Simulation summary

[HSE06] α-arsenic triselenide, arsenic-site germanium (Ge_As), 4e Wyckoff site, 3 Se neighbours, mean distance 2.42 Å: nearest-neighbour Ge–Se distance, charge state +1 = 2.35 Å, displacement of Ge from the lattice site in charge state +1 = 0.53 Å, nearest-neighbour Ge–Se distance, charge state -1 = 2.50 Å, displacement of Ge from the lattice site in charge state -1 = 0.15 Å
[r²SCAN+rVV10] 2H-WSe2 [P63/mmc], Ge on W's site (remark: this charge state isn't settled): nearest-neighbour Ge–Se distance, charge state 0 = 2.45 Å, displacement of Ge from the lattice site in charge state 0 = 0.65 Å
[HSE06] wurtzite cadmium selenide, selenium-site germanium (Ge_Se): nearest-neighbour Ge–Se distance, charge state +4 = 2.54 Å, displacement of Ge from the lattice site in charge state +4 = 2.24 Å, nearest-neighbour Ge–Se distance, charge state +2 = 2.52 Å, displacement of Ge from the lattice site in charge state +2 = 1.98 Å, nearest-neighbour Ge–Cd distance, charge state 0 = 2.60 Å, displacement of Ge from the lattice site in charge state 0 = 0.07 Å